First-principles data

Task: estimate the r²SCAN result for Ho2CoGa8 in P4/mmm, No. 123.
Answer: occupation n_5d per Ho atom 2.6, mean energy of the filled holmium 5d states measured from the Fermi level -2.98 eV, occupation n_3d per Co atom 8.0, mean energy of the filled cobalt 3d states measured from the Fermi level -1.83 eV, occupation n_4s per Ga atom 1.1 and mean energy of the filled gallium 4s states measured from the Fermi level -6.49 eV